According to r2SCAN+rVV10, Pb2SnSTe2 (P3m1) (+1.6% biaxial strain in the (0001) plane) has a V/N of 31.0 Å3/atom.

At the HSE06+D3(BJ) level, Bi3InS6 (R3m) (+1.5% biaxial strain in the (0001) plane) shows a calculated minimum vertical band gap of 1.170 eV, an E_strained − E_unstrained of 3.860 meV/atom and an average in-plane normal stress (+ tensile, − compressive) of 1.708 GPa.